First-principles data

With r2SCAN meta-GGA, we obtain for Y4O4Se3 [Amm2] a hole mass (along b) of 0.34 m_e, a hole mass (along a) of 0.72 m_e and a hole mass (along c) of 3.1 m_e.

With r²SCAN+U, we obtain for InCr2VO6 [R3] a hole mass (in the ab plane) of 41 m_e.

Calculations on RbLiSnSe2 [C2/m] with r²SCAN+rVV10 yield a hole mass (at 21° from the normal to the ab plane) of 1.6 m_e, a hole mass (at 7° from [10−1]) of 3.5 m_e and a hole mass (along b) of 4.1 m_e.

With r2SCAN meta-GGA, we obtain for LaZn3As3 [Ama2] a hole mass (along b) of 0.23 m_e, a hole mass (along c) of 0.54 m_e and a hole mass (along a) of 1.9 m_e.